SiHCl3* on Si-terminated IrSi(011) (setting with b < a < c)
functional: rev-vdW-DF2
zero-point energy change on adsorption: -0.01 eV
net Bader charge on the adsorbate: -0.03 e
work function change on adsorption (one adsorbate per 1.57 nm²): 0.00 eV
highest harmonic wavenumber of the adsorbate: 1919 cm-1

clean Ru(0001) surface, C atom (in C2H6Si; bonded to 3 H and Si, and to Ru of the surface) of the adsorbed product of the step SiMe3* → SiMe2* + Me* (earlier: SiMe3(NMe2) dissociates at its bond to NMe2), coverage = 0.99/nm2
functional: RPBE ΔSCF on r²SCAN+rVV10 geometries
remark: its lab check passed, but had no case like this; the product may have lower forms
core-level C 1s binding energy (from the Fermi level, calibrated to one measured line): 283.70 eV

gaseous WF5(OSiMe3)⁺, doublet, cation of: pentafluoro(trimethylsiloxo)tungsten
functional: ωB97X-D3(BJ)
shortest W-F distance (center to ligand): 1.816 Å
longest W-F distance (center to ligand): 1.857 Å
W-O distance: 1.905 Å
smallest F-W-F angle: 88 degrees
largest F-W-F angle: 177 degrees
smallest F-W-O angle: 87 degrees

amorphous multicomponent oxide with In, Ga and Zn cations in a mole ratio of 1:1:2, O vacancy (charge +1; the missing O was bonded to 1 In and 2 Ga; nearest metals Ga at 1.8 Å, Ga at 1.8 Å, In at 2.3 Å, Zn at 3.1 Å and Ga at 3.4 Å)
functional: LAK on r²SCAN geometries
remark: not checked against measurements; a learned potential made the glass; this form is never the stable one in HSE06
standard deviation of the whole ESR pattern from In, Ga and H hyperfine splittings: 39.3 mT
standard deviation of the whole ESR pattern from In, Ga and H hyperfine splittings (without the nucleus that adds most): 18.8 mT
participation ratio of the spin (as a share of a cell of about 160 atoms): 0.067